Simulation summary

With PET-OMAD-S (machine-learned potential), we obtain for AgH (P63/mmc) a lowest zone-centre optic mode frequency (negative when imaginary) of -751.1 cm-1. With r2SCAN, we obtain for AlAs2In3Sb2 (P3m1, No. 156) a mean atomic volume of 30.3 Å³ per atom.